DFT results

clean (111) surface of copper, surface Cu atom (bonded to 9 Cu, and to Mo of the adsorbate; 0.1 Å below the adsorbate-free surface's top heavy atom; Cu-Cu 2.45 to 2.58 Å, Cu-adsorbate Mo 3.07 Å) beside the adsorbed product of the step MoO2Cl2 → MoOCl2* + O*, coverage 1.14 per nm² by PBEsol ΔSCF on r2SCAN+rVV10 geometries (remark: its lab check passed, but had no case like this; not fully relaxed in its magnetic state; the product may have lower forms) → Cu 2p3/2 BE (vs. EF, one-point calibration to experiment) 932.68 eV, ΔBE(Cu 2p3/2) vs. the substrate peak -0.13 eV